Calculated properties

r²SCAN predicts that Ga3InAsSb3 (#156) has a formation enthalpy of -0.22 eV/atom. HSE06 gives InPt2Mg (#123) a formation enthalpy of -0.79 eV/atom.